Calculated properties

Task: estimate the r²SCAN result for a Ga atom (bonded to 5 O; 3.74 Å from the defect) at interstitial H (charge -1; as a hydroxyl; nearest metals Zn at 2.4 Å, Ga at 2.5 Å, Ga at 2.5 Å, In at 2.7 Å and Zn at 3.2 Å) in InGaZnO4 in the amorphous state (remark: not checked against measurements; a learned potential made the glass; metals trap two of the electrons, and in HSE06 such forms are almost never as stable as charge +1; includes a lasting rearrangement of the glass; without the cell's charged background, about 0.2 eV higher per unit of positive charge; with the core hole its sign may differ).
Answer: initial-state gallium 1s core-electron binding energy minus its mean value in the film without defects -0.06 eV and Ga 1s BE shift (initial state only, same atom, defective minus pristine) 0.19 eV

Q: What does r²SCAN give for a Ga atom (neighbours O at 1.80, 1.85, 1.87 and 1.88 Å; nearest metal Zn at 3.02 Å) in a-InGaZnO (In:Ga:Zn = 2:2:1) (non-defective cell, melt-quench realization 7) (remark: not checked against measurements; a learned potential made the glass)?
A: The initial-state gallium 1s core-electron binding energy minus its mean value in the film without defects is -0.50 eV.

Task: estimate the r²SCAN result for a Ga atom (bonded to 5 O; 3.51 Å from the defect) at interstitial H (charge -1; as a hydroxyl; nearest metals In at 2.6 Å, Ga at 2.6 Å, In at 2.8 Å, In at 2.8 Å and In at 3.1 Å) in amorphous In-Ga oxide (In:Ga = 3:1) (remark: not checked against measurements; a learned potential made the glass; it may ionize in a larger cell; metals trap two of the electrons, and in HSE06 such forms are almost never as stable as charge +1; includes a lasting rearrangement of the glass; without the cell's charged background, about 0.2 eV higher per unit of positive charge; with the core hole its sign may differ).
Answer: initial-state gallium 1s core-electron binding energy minus its mean value in the film without defects -0.05 eV and Ga 1s BE shift (initial state only, same atom, defective minus pristine) 0.27 eV

Task: estimate the r²SCAN result for a Ga atom (bonded to 5 O; 2.43 Å from the defect) at interstitial H (charge +1; as a hydroxyl; nearest metals Ga at 2.3 Å, Ga at 2.4 Å, Ga at 2.5 Å, Ga at 2.7 Å and Ga at 3.1 Å) in Ga2O3 in the amorphous state (remark: not checked against measurements; a learned potential made the glass; without the cell's charged background, about 0.2 eV higher per unit of positive charge; with the core hole its sign may differ).
Answer: initial-state gallium 1s core-electron binding energy minus its mean value in the film without defects 0.08 eV and Ga 1s BE shift (initial state only, same atom, defective minus pristine) 0.28 eV

Q: What does r²SCAN give for a Ga atom (bonded to 4 O; 3.43 Å from the defect) at an O vacancy holding one H (charge +1; as H on metal; the missing O was bonded to 2 In and 1 Ga; nearest metals Ga at 1.9 Å, In at 2.0 Å, In at 2.1 Å, Ga at 3.4 Å and In at 3.6 Å) in amorphous In-Ga oxide (In:Ga = 2:1) (remark: not checked against measurements; a learned potential made the glass; without the cell's charged background, about 0.2 eV higher per unit of positive charge; with the core hole its sign may differ)?
A: The initial-state gallium 1s core-electron binding energy minus its mean value in the film without defects is -0.13 eV and the Ga 1s BE shift (initial state only, same atom, defective minus pristine) is 0.04 eV.

Q: What does r²SCAN give for a Ga atom (with a share of the trapped electrons; neighbours O at 1.89, 1.91 and 1.95 Å; nearest metal In at 2.64 Å; 1.43 Å from the defect) at an O vacancy (charge 0; the missing O was bonded to 1 In and 2 Ga; nearest metals Ga at 1.4 Å, In at 1.7 Å, Ga at 2.9 Å, Zn at 3.3 Å and Ga at 3.4 Å) in a-InGaZnO (In:Ga:Zn = 1:2:1) (remark: not checked against measurements; a learned potential made the glass; with the core hole its sign may differ)?
A: The initial-state gallium 1s core-electron binding energy minus its mean value in the film without defects is 0.10 eV and the Ga 1s BE shift (initial state only, same atom, defective minus pristine) is 0.06 eV.

Q: What does r²SCAN give for a Ga atom (bonded to 4 O; to 5 O without the defect; 2.05 Å from the defect) at an O vacancy (charge +2; the missing O was bonded to 1 In, 1 Ga and 2 Zn; nearest metals Zn at 2.0 Å, Ga at 2.1 Å, In at 2.3 Å, Zn at 2.8 Å and Zn at 3.0 Å) in a-InGaZnO (In:Ga:Zn = 5:1:6) (remark: not checked against measurements; a learned potential made the glass; without the cell's charged background, about 0.2 eV higher per unit of positive charge; with the core hole its sign may differ)?
A: The initial-state gallium 1s core-electron binding energy minus its mean value in the film without defects is 0.49 eV and the Ga 1s BE shift (initial state only, same atom, defective minus pristine) is 0.69 eV.

Task: estimate the r²SCAN result for a Ga atom (bonded to 4 O; 3.91 Å from the defect) at interstitial H (charge -1; as H on metal; nearest metals In at 1.9 Å, In at 1.9 Å, Ga at 2.7 Å, Ga at 2.8 Å and Ga at 3.3 Å) in amorphous In-Ga-O with In:Ga = 1:2 (remark: not checked against measurements; a learned potential made the glass; usually not the lowest form at this charge; without the cell's charged background, about 0.2 eV higher per unit of positive charge; with the core hole its sign may differ).
Answer: initial-state gallium 1s core-electron binding energy minus its mean value in the film without defects 0.11 eV and Ga 1s BE shift (initial state only, same atom, defective minus pristine) -0.15 eV

Task: estimate the r²SCAN result for a Ga atom (bonded to 5 O; 3.61 Å from the defect) at interstitial H (charge +1; as a hydroxyl; nearest metals Ga at 2.4 Å, Ga at 2.6 Å, Ga at 2.6 Å, Ga at 2.8 Å and Ga at 3.4 Å) in amorphous Ga-Zn-O with Ga:Zn = 5:1 (remark: not checked against measurements; a learned potential made the glass; includes a lasting rearrangement of the glass; without the cell's charged background, about 0.2 eV higher per unit of positive charge; with the core hole its sign may differ).
Answer: initial-state gallium 1s core-electron binding energy minus its mean value in the film without defects -0.08 eV and Ga 1s BE shift (initial state only, same atom, defective minus pristine) 0.07 eV

Q: What does r²SCAN give for a Ga atom (bonded to 4 O; 2.25 Å from the defect) at interstitial H (charge -1; as H on metal; nearest metals Ga at 1.7 Å, Ga at 1.8 Å, Ga at 2.3 Å, Ga at 2.8 Å and In at 3.3 Å) in amorphous In-Ga-O with In:Ga = 1:5 (remark: not checked against measurements; a learned potential made the glass; usually not the lowest form at this charge; without the cell's charged background, about 0.2 eV higher per unit of positive charge; with the core hole its sign may differ)?
A: The initial-state gallium 1s core-electron binding energy minus its mean value in the film without defects is -0.19 eV and the Ga 1s BE shift (initial state only, same atom, defective minus pristine) is 0.01 eV.

Task: estimate the r²SCAN result for a Ga atom (bonded to 4 O; 2.81 Å from the defect) at an O vacancy holding two H (charge 0; as two H on metals; the missing O was bonded to 3 In and 1 Ga; nearest metals In at 2.2 Å, In at 2.2 Å, In at 2.2 Å, Ga at 2.3 Å and In at 3.1 Å) in amorphous In-Ga-Zn oxide (In:Ga:Zn = 4:1:1) (remark: not checked against measurements; a learned potential made the glass; with the core hole its sign may differ).
Answer: initial-state gallium 1s core-electron binding energy minus its mean value in the film without defects -0.25 eV and Ga 1s BE shift (initial state only, same atom, defective minus pristine) -0.08 eV

Task: estimate the r²SCAN result for a Ga atom (bonded to 4 O; 3.77 Å from the defect) at an O vacancy (charge +2; the missing O was bonded to 2 In, 1 Ga and 1 Zn; nearest metals In at 2.3 Å, In at 2.3 Å, Zn at 2.5 Å, Ga at 2.9 Å and In at 3.3 Å) in a-InGaZnO (In:Ga:Zn = 5:1:3) (remark: not checked against measurements; a learned potential made the glass; the structure isn't a minimum in HSE06; includes a lasting rearrangement of the glass; without the cell's charged background, about 0.2 eV higher per unit of positive charge; with the core hole its sign may differ).
Answer: initial-state gallium 1s core-electron binding energy minus its mean value in the film without defects 0.18 eV and Ga 1s BE shift (initial state only, same atom, defective minus pristine) -0.13 eV

Task: estimate the r²SCAN result for a Ga atom (bonded to 5 O; 3.58 Å from the defect) at interstitial H (charge -1; as H on metal; nearest metals Ga at 1.6 Å, Ga at 2.2 Å, Ga at 3.2 Å, Ga at 3.3 Å and In at 3.4 Å) in a-InGaZnO (In:Ga:Zn = 1:4:1) (remark: not checked against measurements; a learned potential made the glass; usually not the lowest form at this charge; includes a lasting rearrangement of the glass; without the cell's charged background, about 0.2 eV higher per unit of positive charge; with the core hole its sign may differ).
Answer: initial-state gallium 1s core-electron binding energy minus its mean value in the film without defects -0.45 eV and Ga 1s BE shift (initial state only, same atom, defective minus pristine) -0.03 eV

Q: What does r²SCAN give for a Ga atom (neighbours O at 1.81, 1.82, 1.87 and 1.87 Å; nearest metal In at 3.00 Å) in a-InGaZnO (In:Ga:Zn = 3:1:1) (non-defective cell, melt-quench realization 3) (remark: not checked against measurements; a learned potential made the glass)?
A: The initial-state gallium 1s core-electron binding energy minus its mean value in the film without defects is -0.07 eV.

Q: What does r²SCAN give for a Ga atom (bonded to 4 O; 3.58 Å from the defect) at an O vacancy holding one H (charge -1; as H on metal; the missing O was bonded to 2 Ga and 2 Zn; nearest metals Ga at 1.1 Å, Ga at 1.7 Å, Zn at 2.5 Å, Ga at 3.2 Å and Zn at 3.4 Å) in amorphous Ga-Zn-O with Ga:Zn = 2:1 (remark: not checked against measurements; a learned potential made the glass; metals trap two of the electrons, and in HSE06 such forms are almost never as stable as charge +1; includes a lasting rearrangement of the glass; without the cell's charged background, about 0.2 eV higher per unit of positive charge; with the core hole its sign may differ)?
A: The initial-state gallium 1s core-electron binding energy minus its mean value in the film without defects is -0.24 eV and the Ga 1s BE shift (initial state only, same atom, defective minus pristine) is -0.19 eV.

Q: What does r²SCAN give for a Ga atom (bonded to 4 O; 2.52 Å from the defect) at an O vacancy (charge +2; the missing O was bonded to 1 In and 2 Ga; nearest metals In at 2.1 Å, Ga at 2.3 Å, Ga at 2.5 Å, Ga at 2.6 Å and Ga at 3.5 Å) in a-InGaZnO (In:Ga:Zn = 2:3:1) (remark: not checked against measurements; a learned potential made the glass; without the cell's charged background, about 0.2 eV higher per unit of positive charge; with the core hole its sign may differ)?
A: The initial-state gallium 1s core-electron binding energy minus its mean value in the film without defects is 0.27 eV and the Ga 1s BE shift (initial state only, same atom, defective minus pristine) is 0.28 eV.